Computed values

We ran revTPSS on orthorhombic CsCuZrS3 (#63) and found that its formation energy is -1.3 eV/atom.

When trigonal Cs3Bi2I6Cl3 (#164) is calculated with PBE0, the formation energy is -1.2 eV/atom.

When orthorhombic CePt (#63) is calculated with BEEF-vdW, the formation energy is -1.1 eV/atom. Measurements on it find a formation enthalpy of -207.6 kJ/mol, or -1.076 eV/atom (298 K, high temperature calorimetry).

We ran DFT-HSE06 on monoclinic KBaB5O9 (#14) and found that its formation energy is -2.7 eV/atom.